Computed values

When the reaction O-H* + Ta(NMe2)5 → O-Ta(NMe2)4* + HNMe2 (first ligand exchange) on hydroxylated wz-ZnO(10-10) surface bearing 3.0 terminal and 3.0 bridging OH plus 3.0 H<sub>2</sub>O per nm² (surface supercell of 1.34 nm²) is calculated with r2SCAN+rVV10 (remark: this method missed its lab check on barriers; a barrierless path may exist; the path ends above the lowest product, and the step's own rise may be far lower), the overall barrier (largest rise from any state to a later one, desorption included) is 0.95 eV.
We ran ωB97M-V//r2SCAN+rVV10 on the reaction N-H* + HfCl4 → N-HfCl3* + HCl (first ligand exchange) on aminated monoclinic HfO2(001), with 3.8 bridging NH2 and 3.8 bridging OH per nm² (surface supercell of 1.06 nm²) (remark: r2SCAN+rVV10 missed its lab check on barriers; other bonds change too; the path ends above the lowest product, and the step's own rise may be far lower) and found that its overall barrier (largest rise from any state to a later one, desorption included) is 2.19 eV.
When the reaction O-AlEt2* + H2 → O-AlHEt* + C2H6 (co-reactant's ligand exchange; following O-H* + AlEt3 → O-AlEt2* + C2H6; the grafted Al is bonded to one O and one OH of the surface) on α-cristobalite SiO<sub>2</sub>(101) slab with 4.9 single Si–OH groups per square nanometer of surface (simulation cell of area 1.63 nm²) is calculated with r2SCAN+rVV10 (remark: this method missed its lab check on barriers; includes a rearrangement after desorption), the overall barrier (largest rise from any state to a later one, desorption included) is 1.56 eV.
We ran RPBE//r2SCAN+rVV10 on the reaction N-H* + Cu(hfac)2 → N-Cu(hfac)* + Hhfac (first ligand exchange) on β-Si3N4(0001) with 6.0 NH2 and 6.0 NH per nm² (1.50 nm² cell) (remark: r2SCAN+rVV10 missed its lab check on barriers; the path ends above the lowest product, and the step's own rise may be far lower) and found that its overall barrier (largest rise from any state to a later one, desorption included) is 1.73 eV.
We ran BEEF-vdW on rescaled rev-vdW-DF2 geometries on diffusion of subsurface N toward the Mo(100) surface (nitrogen overlayer of 5.0 atoms/nm² (4 per cell), most loosely bound atom migrating from its most stable interstitial site in the top 2.15 Å to its most stable adsorption site, others left adsorbed) (remark: not checked against measurements) and found that its overall barrier (without zero-point energy) is 0.08 eV.
When inward diffusion of C at the Si-terminated ZrSi2(021) surface (axes c < a < b, 1.6 C atoms/nm², from its most stable site up to 2.58 Å deep to that 2.58 to 5.16 Å deep) is calculated with r2SCAN+rVV10 on rescaled rev-vdW-DF2 geometries (remark: not checked against measurements; a host atom moved far off its site), the overall barrier (without zero-point energy) is 2.33 eV.
When S diffusing outward at the Al-terminated γ-phase TiAl(110) surface (indices of the four-atom cell, 1.5 S atoms/nm², from its most stable site 2.15 to 5 Å deep to that up to 2.15 Å deep) is calculated with r2SCAN+rVV10 on rescaled rev-vdW-DF2 geometries (remark: not checked against measurements; the slab may have a lower magnetic state; metastable, as a structure with a displaced host atom lies lower), the overall barrier (without zero-point energy) is 1.86 eV.
We ran rev-vdW-DF2//r2SCAN+rVV10 on the reaction O-H* + SiH(NMe2)3 → O-SiH(NMe2)2* + HNMe2 (first ligand exchange) on α-Al<sub>2</sub>O<sub>3</sub>(0001) after chlorination, bearing 5.1 terminal Cl and 5.1 bridging OH per nm² (surface supercell of 1.37 nm²) (remark: r2SCAN+rVV10 missed its lab check on barriers; the path ends above the lowest product, and the step's own rise may be far lower) and found that its overall barrier (largest rise from any state to a later one, desorption included) is 2.94 eV.
We ran r2SCAN+rVV10 on rescaled rev-vdW-DF2 geometries on inward transport of oxygen atoms at the (111)-oriented platinum surface (10.6 O/nm² adlayer (5/cell), weakest-bound atom, subsurface ≤ 2.15 Å deep → 2.15–4.3 Å deep, most stable site of each range, rest on the surface) (remark: not checked against measurements; the layer reconstructs the surface, and other reconstructions may be lower; the saddle leads to a state with a displaced host atom) and found that its overall barrier (without zero-point energy) is 1.00 eV.
When the etch step *Ru + *O → RuO(g) (the Ru is an adatom, and takes O from the terrace) on Ru(10-10) with 1.1 O per nm² on its terrace (0.92 nm² cell) is calculated with rev-vdW-DF2//r2SCAN+rVV10 (remark: not checked against measurements; its electronic state is in doubt; r2SCAN+rVV10's magnetism here may be an artefact; the open-shell product is less sure), the overall barrier (largest rise from any state to a later one, desorption included) is 6.51 eV.
We ran rev-vdW-DF2//r2SCAN+rVV10 on the ligand transfer F* + Hhfac → hfac* + HF, which hands hfac to a top Hf atom (originally bonded to 6 F) on HfF<sub>4</sub> (-111) (cell area 1.78 nm²) (remark: r2SCAN+rVV10 missed its lab check on barriers; a more strongly bound state lies off this path) and found that its overall barrier (largest rise from any state to a later one, desorption included) is 0.66 eV.
We ran r2SCAN+rVV10 on rescaled rev-vdW-DF2 geometries on outward migration of fluorine at the Rh(211) stepped surface (F coverage 1.4 nm⁻², lowest-energy subsurface site (depth ≤ 2.15 Å) → lowest-energy adsorption site) (remark: not checked against measurements; the slab may have a lower magnetic state; a host atom moved far off its site; the saddle leads to a state with a displaced host atom) and found that its overall barrier (without zero-point energy) is 0.01 eV.
We ran rev-vdW-DF2//r2SCAN+rVV10 on the ligand transfer F* + Ga(NMe2)3 → NMe2* + GaF(NMe2)2, which hands NMe2 to a top Li atom (originally bonded to 5 F) on LiF (100) (cell area 1.18 nm²) (remark: r2SCAN+rVV10 missed its lab check on barriers; a higher saddle may lie on the way; a lower path may exist; no saddle was found; the product has a lower form) and found that its overall barrier (largest rise from any state to a later one, desorption included) is 3.76 eV.
We ran rev-vdW-DF2 on the outward B diffusion step at the RuAl(110) surface terminated by Al and Ru (B coverage 1.3 nm⁻², lowest-energy subsurface site (depth ≤ 2.15 Å) → lowest-energy adsorption site) (remark: not checked against measurements) and found that its overall barrier (without zero-point energy) is 0.32 eV, its zero-point correction to the barrier is -0.03 eV and its rate prefactor (300 °C) is 8.5e+12 s⁻¹.